DFT-HSE06 run on (11-20) hexagonal CaLiSn surface in P-6m2, 7.3-Å-thick slab finished: work function = 3.52 eV
WC run on (010) monoclinic As2Ba2Pt surface in C2/m, 6.4-Å-thick slab finished: work function = 2.35 eV
DFT-PBEsol run on NiAlP, (110) film, about 12 Å thick (on the ordered crystal's own axes), with Ga for the outermost Al finished: work function = 4.65 eV
DFT-r2SCAN run on TiRhPtZn in I-4m2, (100) surface, 10.0 Å film finished: work function = 4.59 eV
r2SCAN-L run on (10-10) hexagonal GaMg2Ru surface in P63/mmc, 11.2-Å-thick slab finished: work function = 3.65 eV
DFT-HSE06 run on Mn3MoTi2, (110)-oriented film, thickness ≈ 8 Å, Re substituted for the outermost Mn finished: work function = 4.99 eV
DFT-r2SCAN run on CoITe, nanosheet finished: work function = 5.28 eV
r2SCAN+SOC run on (100) tetragonal Ge2LaRh4 surface in P42/mnm, 11.6-Å-thick slab finished: work function = 4.49 eV
DFT (LDA) run on Fe, (0001)-oriented film, ~8 Å thick (remark: doubtful) finished: work function = 5.53 eV
DFT-HSE06 run on (110) B2 IrSc surface, 11.3-Å-thick slab (remark: doubtful) finished: work function = 4.22 eV
DFT-r2SCAN run on (101) tetragonal AuIrSr4 surface in P4/mmm, 4.2-Å-thick slab (remark: doubtful) finished: work function = 2.29 eV
DFT-HSE06 run on (100) tetragonal Ir2MgNb2 surface in P4/mbm, 3.8-Å-thick slab finished: work function = 4.20 eV
BLYP run on (110) tetragonal Ir4NiY5 surface in P4/mmm, 9.4-Å-thick slab finished: work function = 2.61 eV
r2SCAN+rVV10 run on (110) cubic InSnZn surface in F-43m, 18.6-Å-thick slab finished: work function = 4.23 eV
DFT (LDA) run on Nb3N2 in R-3c, (10-11) surface, 8.7 Å film finished: work function = 3.23 eV
DFT-r2SCAN run on Pd3AuCu in C2/c, (001) surface, 6.7 Å film finished: work function = 5.19 eV
vdW-DF3-opt1 run on (110) tetragonal In4Sc5Zr surface in P4/mmm, 9.3-Å-thick slab finished: work function = 3.86 eV
DFT (LDA) run on (10-10) hexagonal Cu3Ga2Y surface in P63/mmc, 7.1-Å-thick slab finished: work function = 4.23 eV
DFT-r2SCAN run on (001) tetragonal MoN4Ti4 surface in I4/m, 8.4-Å-thick slab finished: work function = 3.05 eV
HISS run on (010) orthorhombic Ru6V5Zn surface in Cmmm, 18.9-Å-thick slab finished: work function = 5.03 eV
DFT-HSE06 run on Rh3Sn4, (100)-oriented film, thickness ≈ 12 Å, Ni substituted for the outermost Rh finished: work function = 4.08 eV
DFT-PBEsol run on Hf2PdSi2 in C2/m, (010) surface, 7.8 Å film finished: work function = 4.40 eV
DFT (LDA) run on (11-20) hexagonal C2GaSTi4 surface in P-6m2, 6.2-Å-thick slab finished: work function = 3.56 eV
DFT-PBEsol run on (100) orthorhombic In3Se2 surface in Fdd2, 6.1-Å-thick slab finished: work function = 4.67 eV
DFT-r2SCAN run on (11-20) hexagonal AuGeHf4N2 surface in P-6m2, 8.0-Å-thick slab finished: work function = 3.54 eV
DFT-HSE06 run on FeGeRh2, (100)-oriented film, slab thickness of about 8 Å, indexed in the ordered cell, Fe atoms nearest the surface replaced with Mn finished: work function = 4.39 eV
DFT (LDA) run on Fe2Pt3 in Fdd2, (100) surface, 9.2 Å film finished: work function = 5.60 eV
DFT-r2SCAN run on (110) tetragonal InLaMgSr surface in P4mm, 11.1-Å-thick slab finished: work function = 3.07 eV
DFT-PBEsol run on (100) orthorhombic Co4Ir2Pt surface in Imm2, 5.2-Å-thick slab finished: work function = 4.81 eV
DFT-HSE06 run on (110) tetragonal GaIn3Mg4 surface in P4/mmm, 4.5-Å-thick slab (remark: doubtful) finished: work function = 3.84 eV
DFT-HSE06 run on (10-10) trigonal Co3Fe surface in P-3m1, 8.5-Å-thick slab (remark: doubtful) finished: work function = 4.54 eV
DFT-r2SCAN run on (111) cubic Hf3Si surface in Pm-3m, 12.2-Å-thick slab finished: work function = 4.07 eV